At the r2SCAN+rVV10 level, a top Sc atom (originally bonded to 5 F) carrying 2 NMe2 (the surface has 2 F fewer) on ScF3(100) at its fivefold site (1.62 nm² cell) (remark: a state may be metastable) shows a Bader charge of the Sc atom of 2.19 e, a total Bader charge of the ligands of -1.20 e, an outward displacement of the Sc atom of 0.10 Å, a length of the Sc atom's shortest bond to the surface of 2.02 Å and a number of the Sc atom's remaining bonds to the surface of 4.